compound; space group; system; functional; result; experiment
ordered Hg0.5Cd0.5O; No. 166; -; r2SCAN+rVV10; "density 8.88 g/cm³; energy above competing phases 9 meV/atom; cohesive energy 2.83 eV/atom"; -
Fe4GeO8; No. 187; -; r2SCAN+U; "density 2.84 g/cm³; energy above competing phases 234 meV/atom"; -
MgTe; No. 109; -; r2SCAN+rVV10; "density 2.90 g/cm³; energy above competing phases 411 meV/atom; cohesive energy 2.78 eV/atom"; MgTe (phase not stated): density = 3.86 g/cm³ (hexagonal), cohesive energy = 571 kJ/mol (heats of formation)
TaSe; No. 139; -; r2SCAN+rVV10; "density 10.18 g/cm³; energy above competing phases 310 meV/atom; cohesive energy 5.96 eV/atom; states at Fermi level 0.71 per eV per atom"; -
Ru2HfSe6; No. 58; -; r2SCAN+rVV10; "density 7.59 g/cm³; energy above competing phases 291 meV/atom; cohesive energy 4.62 eV/atom; states at Fermi level 0.30 per eV per atom"; -
RuSiO6; No. 147; -; r2SCAN+U+rVV10; "density 3.08 g/cm³; energy above competing phases 190 meV/atom"; -
AlGa2B3; No. 2; nonmagnetic calculation; DFT (r2SCAN); "density 4.61 g/cm³; cohesive energy 4.57 eV/atom; states at Fermi level 0.164 per eV per atom"; -
Ba3Y2P4; R-3; -; DFT (r2SCAN); "density 3.86 g/cm³; energy above competing phases 149 meV/atom; cohesive energy 4.47 eV/atom; states at Fermi level 0.19 per eV per atom"; -